| Compound | Space group | Method | Remark | Result |
|---|---|---|---|---|
| ordered Na0.5K0.5Cl | Cmcm, No. 63 | LDA | - | hole mass (harmonic mean over directions) 3.891 m_e |
| SnSi2C3 | Cmc21, No. 36 | PBEsol | - | hole mass (harmonic mean over directions) 0.629 m_e; shear modulus (Hill average) 144.3 GPa; Young's modulus (Hill average) 346.1 GPa; highest zone-centre vibration of the computed cell 823.7 cm⁻¹; energy of mixing from SiC and SnC in the P63mc structure 16.79 meV/atom |
| lutetium orthoniobate | P2/c, No. 13 | r2SCAN | - | hole mass (harmonic mean over directions) 1.706 m_e |
| ordered HfSi0.5Ge1.5N4 | Cm, No. 8 | PBE | doubtful | hole mass (harmonic mean over directions) 0.839 m_e |
| 4H-CdI2 | P63mc | PBEsol+D3(BJ) | - | hole mass (harmonic mean over directions) 0.721 m_e |
| Li3Ga2AlS5O | Cm | PBEsol | doubtful | hole mass (harmonic mean over directions) 0.529 m_e |
| InGaS3 | R3c, No. 161 | PBEsol | - | hole mass (harmonic mean over directions) 0.609 m_e; shear modulus (Hill average) 25.96 GPa; Young's modulus (Hill average) 70.86 GPa; elastic constant C11 142.1 GPa; elastic constant C12 82.69 GPa |
| ordered Mg0.2Cd0.2Zn0.6O | Cm, No. 8 | PBE | doubtful | hole mass (harmonic mean over directions) 0.494 m_e |
| Te2S | C2, No. 5 | PBE+D3 | - | hole mass (harmonic mean over directions) 0.179 m_e |
| ordered AlIn0.5Ga0.5O3 | R3, No. 146 | MS2 | doubtful | hole mass (harmonic mean over directions) 1.641 m_e |
| Sc3Al2InN6 | Cm, No. 8 | PBEsol | doubtful | hole mass (harmonic mean over directions) 0.592 m_e |
| epsilon-lutetium(III) sulfide | - | rVV10 | - | hole mass (harmonic mean over directions) 0.519 m_e |
| Hf2ZrS4Se2 | C2/m, No. 12 | rev-vdW-DF2 | - | hole mass (harmonic mean over directions) 0.538 m_e |
| ordered AlP0.75As0.25 | R3m, No. 160 | PBE+D3(BJ) | - | hole mass (harmonic mean over directions) 0.339 m_e |
| TaNbO5 | P-1, No. 2 | r2SCAN | - | hole mass (harmonic mean over directions) 3.923 m_e |
| Sn2Si2SO7 | Cm | LDA | - | hole mass (harmonic mean over directions) 0.857 m_e |